Relaxed structures from a DFT study of O on N's site at the threading edge (a-type) dislocation in AlN (P63mc)

They can include metastable forms and reference structures, such as a clean host or a free molecule. Learned potentials proposed many of the starting structures, and made any amorphous part.

The defect in the dipole's cell (Al340N339O, charge +1), relaxed in r2SCAN:
680
Lattice="26.4386 0 -0.0002 1.6211 26.9622 -0.0001 0 0 9.9566" pbc="T T T"
Al 19.328 16.449 0.007
Al 18.054 19.377 0.019
Al 15.077 19.546 0
Al 16.838 22.162 0.002
Al 19.805 22.132 0.113
Al 20.902 18.825 0.155
N 8.996 9.063 1.817
N 22.232 16.205 1.848
N 23.597 18.973 1.833
N 22.16 0.145 1.897
N 18.891 0.202 1.9
N 25.459 0.239 1.895
N 2.35 0.414 1.893
N 15.562 0.397 1.898
N 5.672 0.592 1.895
N 12.248 0.585 1.898
N 8.962 0.673 1.898
N 20.552 2.824 1.893
N 23.784 2.823 1.892
N 0.616 2.921 1.893
N 17.304 2.915 1.896
N 3.933 3.092 1.894
N 13.996 3.1 1.897
N 7.294 3.304 1.898
N 10.644 3.313 1.899
N 18.998 5.527 1.892
N 22.177 5.479 1.889
N 25.362 5.511 1.889
N 2.148 5.631 1.893
N 15.79 5.656 1.897
N 5.442 5.848 1.901
N 12.503 5.88 1.904
N 8.986 6.251 1.929
N 20.661 8.193 1.883
N 23.725 8.176 1.881
N 17.621 8.303 1.884
N 26.78 8.259 1.88
N 3.344 8.444 1.876
N 14.639 8.493 1.88
N 6.226 8.733 1.853
N 11.772 8.773 1.854
N 22.204 10.88 1.876
N 25.192 10.92 1.873
N 19.226 10.973 1.88
N 1.701 11.099 1.873
N 16.294 11.174 1.882
N 4.605 11.354 1.868
N 13.391 11.402 1.871
N 7.498 11.615 1.854
N 10.493 11.63 1.855
N 20.74 13.622 1.875
N 23.694 13.572 1.865
N 26.614 13.752 1.87
N 17.841 13.864 1.888
N 3.078 14.006 1.872
N 14.923 14.069 1.88
N 6.002 14.227 1.867
N 8.996 14.311 1.866
N 11.992 14.254 1.871
N 25.11 16.377 1.861
N 19.383 16.551 1.899
N 1.553 16.664 1.872
N 16.456 16.745 1.888
N 4.491 16.869 1.872
N 13.505 16.909 1.88
N 7.485 16.98 1.872
N 10.504 16.992 1.875
N 21.026 19.186 1.92
N 26.381 19.306 1.865
N 18.082 19.4 1.899
N 2.891 19.503 1.873
N 5.919 19.627 1.877
N 15.09 19.558 1.89
N 8.984 19.68 1.88
N 12.051 19.656 1.884
N 24.048 21.767 1.878
N 20.021 21.976 1.879
N 27.391 22.036 1.891
N 16.872 22.144 1.899
N 4.182 22.207 1.887
N 7.373 22.311 1.886
N 10.543 22.336 1.889
N 13.705 22.28 1.893
N 22.124 24.412 1.908
N 25.488 24.504 1.897
N 2.401 24.71 1.892
N 18.734 24.67 1.902
N 15.436 24.847 1.898
N 5.697 24.877 1.891
N 8.951 24.972 1.892
N 12.185 24.962 1.895
Al 18.914 2.019 2.473
Al 22.165 1.963 2.472
Al 25.437 2.044 2.472
Al 2.308 2.208 2.473
Al 15.612 2.197 2.475
Al 5.644 2.394 2.473
Al 12.286 2.393 2.474
Al 8.968 2.487 2.474
Al 20.577 4.626 2.475
Al 23.775 4.624 2.474
Al 0.56 4.715 2.475
Al 17.367 4.718 2.476
Al 3.833 4.879 2.477
Al 14.104 4.893 2.478
Al 7.187 5.091 2.499
Al 10.745 5.109 2.495
Al 19.105 7.324 2.48
Al 22.188 7.274 2.478
Al 25.28 7.306 2.478
Al 1.912 7.421 2.479
Al 16.055 7.45 2.482
Al 4.915 7.613 2.481
Al 13.072 7.645 2.483
Al 7.75 7.922 2.486
Al 10.261 7.949 2.491
Al 20.69 9.981 2.481
Al 23.711 9.963 2.478
Al 26.72 10.049 2.477
Al 17.699 10.097 2.482
Al 3.238 10.239 2.474
Al 14.761 10.293 2.479
Al 6.139 10.509 2.47
Al 11.864 10.545 2.473
Al 8.999 10.761 2.469
Al 22.206 12.651 2.48
Al 25.202 12.694 2.475
Al 19.228 12.754 2.485
Al 1.702 12.889 2.473
Al 16.313 12.973 2.482
Al 4.608 13.141 2.471
Al 13.399 13.187 2.476
Al 7.519 13.364 2.474
Al 10.481 13.379 2.475
Al 23.718 15.32 2.478
Al 20.725 15.379 2.491
Al 26.634 15.53 2.472
Al 17.847 15.661 2.493
Al 3.087 15.797 2.472
Al 14.927 15.859 2.482
Al 6.018 16 2.474
Al 11.981 16.027 2.478
Al 8.997 16.079 2.475
Al 22.255 17.902 2.499
Al 25.088 18.141 2.46
Al 19.466 18.357 2.537
Al 1.486 18.455 2.472
Al 16.53 18.537 2.49
Al 4.442 18.652 2.472
Al 13.539 18.692 2.481
Al 7.465 18.759 2.473
Al 10.509 18.772 2.476
Al 22.688 20.491 2.479
Al 25.867 21.038 2.46
Al 18.422 21.177 2.471
Al 2.634 21.273 2.466
Al 15.243 21.343 2.478
Al 5.81 21.408 2.469
Al 12.104 21.441 2.475
Al 8.964 21.464 2.472
Al 23.842 23.592 2.46
Al 20.361 23.699 2.466
Al 27.229 23.819 2.466
Al 17.031 23.937 2.472
Al 4.093 23.992 2.468
Al 7.345 24.1 2.471
Al 10.562 24.128 2.473
Al 13.777 24.072 2.475
Al 22.137 26.262 2.47
Al 25.45 26.322 2.469
Al 2.347 26.502 2.47
Al 18.803 26.465 2.473
Al 15.485 26.647 2.473
Al 5.667 26.671 2.47
Al 8.951 26.772 2.471
Al 12.207 26.765 2.473
N 7.718 7.836 4.34
N 10.291 7.851 4.341
N 9.002 10.731 4.326
N 7.529 13.345 4.349
N 22.23 17.863 4.347
N 25.082 18.115 4.328
N 18.912 2.036 4.385
N 22.165 1.978 4.383
N 25.438 2.067 4.381
N 2.309 2.236 4.382
N 15.612 2.221 4.385
N 5.649 2.421 4.387
N 12.284 2.417 4.389
N 8.97 2.509 4.389
N 20.578 4.637 4.379
N 23.774 4.637 4.378
N 0.557 4.733 4.378
N 17.372 4.73 4.381
N 3.829 4.902 4.383
N 14.11 4.911 4.385
N 7.208 5.127 4.391
N 10.735 5.136 4.392
N 19.111 7.322 4.372
N 22.188 7.275 4.371
N 25.275 7.307 4.369
N 1.899 7.415 4.366
N 16.072 7.44 4.37
N 4.885 7.59 4.359
N 13.107 7.618 4.362
N 20.687 9.973 4.369
N 23.712 9.957 4.366
N 26.725 10.037 4.363
N 17.694 10.082 4.37
N 3.245 10.221 4.362
N 14.759 10.273 4.368
N 6.145 10.482 4.351
N 11.862 10.516 4.353
N 22.203 12.642 4.364
N 19.214 12.737 4.369
N 25.212 12.68 4.359
N 1.717 12.87 4.36
N 16.305 12.956 4.372
N 4.623 13.12 4.359
N 13.39 13.168 4.364
N 10.476 13.36 4.351
N 23.721 15.302 4.352
N 20.71 15.358 4.367
N 26.645 15.512 4.355
N 17.85 15.65 4.382
N 3.098 15.778 4.361
N 14.926 15.844 4.373
N 6.026 15.986 4.359
N 11.978 16.013 4.364
N 9 16.068 4.359
N 19.497 18.349 4.413
N 1.475 18.439 4.361
N 16.55 18.529 4.385
N 4.438 18.644 4.365
N 13.547 18.684 4.375
N 7.464 18.756 4.367
N 10.512 18.768 4.37
N 22.646 20.542 4.396
N 25.823 21.049 4.386
N 18.411 21.178 4.388
N 2.613 21.28 4.379
N 15.254 21.344 4.387
N 5.802 21.416 4.376
N 12.111 21.445 4.38
N 8.964 21.471 4.376
N 23.838 23.604 4.389
N 20.363 23.75 4.386
N 27.219 23.84 4.382
N 4.088 24.013 4.38
N 17.039 23.954 4.393
N 7.345 24.117 4.38
N 10.565 24.142 4.382
N 13.783 24.085 4.386
N 22.136 26.275 4.392
N 25.45 26.344 4.385
N 2.346 26.53 4.382
N 18.803 26.494 4.386
N 5.669 26.698 4.383
N 15.486 26.67 4.388
N 8.954 26.793 4.384
N 12.208 26.784 4.386
Al 5.432 5.858 4.938
Al 12.517 5.888 4.937
Al 8.99 6.309 4.859
Al 8.998 9.004 4.939
Al 18.888 0.236 4.962
Al 22.164 0.175 4.959
Al 25.467 0.274 4.958
Al 2.355 0.447 4.96
Al 15.554 0.432 4.964
Al 5.675 0.618 4.959
Al 12.243 0.611 4.962
Al 8.961 0.694 4.959
Al 20.553 2.846 4.961
Al 23.787 2.846 4.959
Al 0.619 2.949 4.958
Al 17.302 2.941 4.96
Al 3.934 3.121 4.957
Al 13.995 3.127 4.958
Al 7.295 3.333 4.951
Al 10.642 3.338 4.952
Al 19.002 5.537 4.96
Al 22.178 5.489 4.961
Al 25.361 5.524 4.958
Al 2.14 5.644 4.954
Al 15.8 5.666 4.955
Al 20.662 8.188 4.966
Al 23.725 8.173 4.964
Al 17.624 8.293 4.966
Al 26.78 8.253 4.962
Al 3.341 8.43 4.962
Al 14.645 8.475 4.964
Al 6.23 8.699 4.952
Al 11.767 8.735 4.954
Al 22.204 10.865 4.969
Al 25.201 10.905 4.966
Al 19.217 10.954 4.971
Al 1.715 11.079 4.962
Al 16.284 11.152 4.967
Al 4.621 11.33 4.959
Al 13.379 11.376 4.964
Al 7.512 11.584 4.958
Al 10.483 11.6 4.959
Al 23.704 13.547 4.97
Al 20.729 13.594 4.977
Al 26.633 13.728 4.963
Al 17.826 13.837 4.972
Al 3.099 13.981 4.96
Al 14.907 14.044 4.97
Al 6.02 14.205 4.961
Al 11.979 14.232 4.965
Al 8.998 14.294 4.961
Al 22.233 16.165 4.983
Al 25.123 16.35 4.962
Al 19.382 16.514 4.986
Al 1.568 16.638 4.961
Al 16.447 16.725 4.98
Al 4.503 16.851 4.963
Al 13.495 16.89 4.971
Al 7.49 16.968 4.964
Al 10.501 16.98 4.966
Al 23.583 18.923 4.952
Al 21.083 19.131 5.023
Al 26.361 19.279 4.964
Al 18.091 19.392 5.003
Al 2.882 19.49 4.966
Al 15.093 19.547 4.978
Al 5.916 19.623 4.965
Al 8.983 19.677 4.966
Al 12.05 19.65 4.97
Al 24.055 21.79 4.951
Al 27.385 22.052 4.958
Al 4.179 22.221 4.963
Al 16.855 22.166 4.981
Al 7.373 22.322 4.964
Al 10.543 22.345 4.966
Al 13.703 22.289 4.971
Al 22.129 24.451 4.966
Al 25.498 24.541 4.957
Al 2.405 24.74 4.961
Al 18.715 24.721 4.975
Al 5.7 24.901 4.962
Al 15.429 24.874 4.969
Al 8.952 24.991 4.962
Al 12.182 24.981 4.965
Al 19.876 22.109 5.082
N 6.226 8.733 6.831
N 11.772 8.774 6.832
N 8.997 9.063 6.795
N 4.606 11.354 6.846
N 13.391 11.402 6.85
N 7.498 11.615 6.832
N 10.493 11.63 6.833
N 23.695 13.569 6.845
N 26.616 13.748 6.848
N 6.003 14.227 6.845
N 8.997 14.311 6.844
N 11.993 14.254 6.849
N 22.234 16.199 6.842
N 25.119 16.369 6.838
N 4.493 16.869 6.85
N 23.627 18.938 6.811
N 26.388 19.304 6.847
N 22.16 0.146 6.876
N 18.891 0.203 6.879
N 25.46 0.24 6.873
N 2.35 0.414 6.871
N 15.561 0.399 6.876
N 5.672 0.592 6.873
N 12.248 0.586 6.877
N 8.962 0.673 6.876
N 20.552 2.825 6.871
N 23.784 2.823 6.871
N 0.616 2.921 6.871
N 17.304 2.916 6.875
N 3.933 3.092 6.872
N 13.996 3.101 6.875
N 7.294 3.304 6.876
N 10.643 3.313 6.877
N 18.998 5.528 6.87
N 22.177 5.479 6.867
N 25.362 5.511 6.868
N 2.148 5.631 6.872
N 15.79 5.656 6.875
N 5.442 5.848 6.88
N 12.503 5.881 6.882
N 8.986 6.251 6.908
N 20.661 8.193 6.862
N 23.725 8.176 6.86
N 17.621 8.303 6.863
N 26.78 8.258 6.858
N 3.345 8.443 6.854
N 14.639 8.493 6.858
N 22.204 10.879 6.855
N 25.192 10.919 6.851
N 19.226 10.973 6.858
N 1.702 11.098 6.851
N 16.295 11.175 6.859
N 20.74 13.621 6.855
N 17.842 13.865 6.863
N 3.079 14.006 6.85
N 14.923 14.069 6.858
N 19.39 16.555 6.874
N 1.556 16.663 6.851
N 16.457 16.748 6.867
N 13.505 16.909 6.858
N 7.486 16.98 6.85
N 10.505 16.992 6.853
N 21.063 19.243 6.904
N 18.084 19.408 6.879
N 2.895 19.503 6.851
N 5.92 19.627 6.855
N 15.093 19.558 6.867
N 8.985 19.68 6.858
N 12.052 19.656 6.861
N 24.065 21.776 6.868
N 20.01 21.99 6.865
N 27.396 22.038 6.862
N 16.868 22.147 6.878
N 4.184 22.208 6.863
N 7.374 22.311 6.864
N 10.543 22.336 6.866
N 13.704 22.28 6.871
N 22.125 24.412 6.89
N 25.49 24.506 6.876
N 2.402 24.71 6.87
N 18.731 24.676 6.882
N 15.435 24.848 6.877
N 5.697 24.877 6.869
N 8.951 24.972 6.871
N 12.185 24.963 6.873
Al 22.165 1.963 7.45
Al 25.438 2.045 7.45
Al 6.14 10.509 7.448
Al 9 10.761 7.447
Al 4.609 13.14 7.449
Al 26.639 15.525 7.449
Al 3.089 15.796 7.45
Al 22.245 17.914 7.437
Al 25.105 18.126 7.447
Al 1.493 18.454 7.448
Al 22.743 20.471 7.365
Al 25.88 21.042 7.426
Al 18.42 21.183 7.444
Al 2.637 21.274 7.44
Al 5.811 21.409 7.446
Al 8.964 21.464 7.45
Al 23.849 23.595 7.434
Al 20.355 23.704 7.444
Al 27.231 23.82 7.442
Al 17.031 23.939 7.448
Al 4.094 23.993 7.446
Al 7.345 24.1 7.449
Al 22.138 26.262 7.447
Al 25.452 26.324 7.444
Al 2.347 26.503 7.447
Al 18.802 26.468 7.449
Al 5.667 26.671 7.448
Al 8.951 26.772 7.45
Al 18.914 2.02 7.451
Al 2.308 2.208 7.451
Al 15.612 2.198 7.452
Al 5.644 2.394 7.452
Al 12.286 2.394 7.453
Al 8.968 2.488 7.452
Al 20.577 4.626 7.453
Al 23.775 4.624 7.452
Al 0.561 4.716 7.453
Al 17.368 4.718 7.454
Al 3.833 4.88 7.456
Al 14.104 4.893 7.457
Al 7.188 5.091 7.478
Al 10.744 5.109 7.473
Al 19.105 7.325 7.458
Al 22.188 7.274 7.456
Al 25.28 7.306 7.456
Al 1.913 7.421 7.458
Al 16.055 7.45 7.46
Al 4.916 7.613 7.46
Al 13.072 7.646 7.461
Al 7.75 7.922 7.464
Al 10.261 7.949 7.469
Al 20.69 9.981 7.459
Al 23.711 9.962 7.456
Al 26.72 10.048 7.455
Al 17.699 10.097 7.46
Al 3.239 10.239 7.453
Al 14.761 10.293 7.456
Al 11.864 10.545 7.451
Al 22.207 12.651 7.458
Al 25.203 12.693 7.454
Al 19.227 12.754 7.461
Al 1.704 12.887 7.451
Al 16.314 12.973 7.457
Al 13.399 13.188 7.455
Al 7.519 13.364 7.452
Al 10.481 13.379 7.454
Al 23.723 15.319 7.454
Al 20.722 15.379 7.465
Al 17.85 15.663 7.459
Al 14.928 15.86 7.46
Al 6.019 16 7.452
Al 11.982 16.027 7.456
Al 8.998 16.079 7.453
Al 19.495 18.372 7.455
Al 16.534 18.538 7.467
Al 4.445 18.652 7.45
Al 13.541 18.692 7.457
Al 7.466 18.759 7.451
Al 10.51 18.772 7.454
Al 15.242 21.343 7.453
Al 12.104 21.441 7.453
Al 10.562 24.128 7.451
Al 13.777 24.072 7.452
Al 15.485 26.648 7.451
Al 12.206 26.765 7.451
O 22.995 20.564 9.244
N 22.189 7.275 9.349
N 25.275 7.307 9.347
N 1.899 7.416 9.344
N 16.071 7.439 9.348
N 4.885 7.59 9.338
N 13.106 7.617 9.34
N 7.718 7.836 9.318
N 10.291 7.851 9.319
N 20.687 9.974 9.347
N 23.711 9.958 9.344
N 26.724 10.039 9.342
N 17.693 10.081 9.348
N 3.244 10.221 9.34
N 14.756 10.27 9.345
N 6.145 10.482 9.329
N 11.861 10.515 9.331
N 9.002 10.731 9.304
N 22.203 12.645 9.342
N 19.213 12.736 9.348
N 25.21 12.684 9.337
N 1.717 12.87 9.339
N 16.295 12.945 9.349
N 4.623 13.12 9.337
N 13.386 13.165 9.342
N 7.529 13.344 9.327
N 10.474 13.359 9.329
N 23.72 15.313 9.328
N 20.707 15.363 9.346
N 26.644 15.514 9.334
N 3.098 15.777 9.339
N 6.026 15.986 9.337
N 11.973 16.012 9.342
N 8.998 16.068 9.337
N 22.218 17.914 9.311
N 25.074 18.122 9.319
N 19.394 18.262 9.348
N 1.479 18.436 9.338
N 4.44 18.643 9.343
N 7.464 18.755 9.345
N 10.508 18.768 9.348
N 18.913 2.036 9.363
N 22.165 1.978 9.362
N 25.439 2.069 9.359
N 2.309 2.237 9.36
N 15.611 2.222 9.364
N 5.649 2.421 9.366
N 12.284 2.417 9.368
N 8.97 2.51 9.367
N 20.578 4.637 9.357
N 23.774 4.637 9.356
N 0.557 4.734 9.356
N 17.372 4.73 9.36
N 3.83 4.902 9.361
N 14.11 4.911 9.364
N 7.208 5.127 9.369
N 10.735 5.136 9.37
N 19.111 7.322 9.35
N 17.814 15.616 9.351
N 14.913 15.84 9.35
N 16.519 18.522 9.362
N 13.536 18.683 9.352
N 25.88 21.057 9.361
N 18.388 21.161 9.366
N 2.627 21.28 9.356
N 15.244 21.342 9.364
N 5.806 21.416 9.354
N 12.107 21.446 9.358
N 8.964 21.471 9.354
N 23.851 23.6 9.367
N 20.357 23.746 9.367
N 27.226 23.843 9.361
N 4.091 24.014 9.359
N 17.038 23.951 9.372
N 7.346 24.118 9.358
N 10.565 24.142 9.36
N 13.782 24.086 9.364
N 22.137 26.272 9.371
N 25.452 26.349 9.362
N 2.348 26.533 9.36
N 18.802 26.499 9.364
N 5.669 26.699 9.361
N 15.486 26.67 9.366
N 8.954 26.794 9.362
N 12.208 26.784 9.364
Al 8.99 6.309 9.837
Al 18.889 0.237 9.94
Al 22.164 0.176 9.938
Al 25.469 0.277 9.937
Al 2.356 0.449 9.938
Al 15.553 0.434 9.943
Al 5.675 0.619 9.938
Al 12.243 0.611 9.94
Al 8.961 0.694 9.938
Al 20.553 2.846 9.939
Al 23.787 2.847 9.937
Al 0.619 2.95 9.936
Al 17.302 2.941 9.938
Al 3.935 3.122 9.935
Al 13.994 3.128 9.937
Al 7.295 3.333 9.93
Al 10.642 3.338 9.93
Al 19.003 5.537 9.938
Al 22.178 5.49 9.939
Al 25.361 5.524 9.937
Al 2.14 5.645 9.932
Al 15.8 5.665 9.934
Al 5.432 5.858 9.916
Al 12.516 5.888 9.915
Al 20.662 8.188 9.944
Al 23.725 8.174 9.942
Al 17.623 8.291 9.944
Al 26.779 8.254 9.941
Al 3.34 8.43 9.94
Al 14.644 8.473 9.943
Al 6.23 8.699 9.931
Al 11.767 8.734 9.932
Al 8.998 9.004 9.917
Al 22.204 10.867 9.947
Al 25.2 10.907 9.944
Al 19.217 10.952 9.949
Al 1.715 11.08 9.941
Al 16.28 11.145 9.946
Al 4.621 11.329 9.938
Al 13.377 11.374 9.942
Al 7.512 11.584 9.936
Al 10.482 11.6 9.938
Al 23.702 13.553 9.948
Al 26.633 13.729 9.942
Al 3.099 13.981 9.939
Al 14.902 14.041 9.947
Al 6.02 14.205 9.939
Al 11.976 14.232 9.943
Al 8.997 14.294 9.939
Al 22.234 16.174 9.95
Al 25.126 16.353 9.944
Al 1.57 16.637 9.94
Al 4.504 16.85 9.942
Al 13.488 16.89 9.95
Al 7.489 16.968 9.942
Al 10.498 16.98 9.944
Al 23.581 18.94 9.94
Al 26.372 19.28 9.942
Al 2.886 19.489 9.944
Al 5.917 19.623 9.944
Al 8.981 19.677 9.944
Al 12.044 19.651 9.948
Al 24.191 21.82 9.927
Al 27.414 22.057 9.942
Al 4.186 22.222 9.942
Al 7.374 22.323 9.942
Al 10.541 22.346 9.944
Al 13.697 22.29 9.949
Al 22.129 24.449 9.946
Al 25.509 24.553 9.937
Al 2.409 24.744 9.94
Al 5.701 24.903 9.94
Al 15.427 24.874 9.947
Al 8.952 24.992 9.941
Al 12.181 24.982 9.943
Al 20.729 13.593 9.955
Al 17.813 13.817 9.952
Al 16.431 16.717 9.955
Al 18.708 24.731 9.953
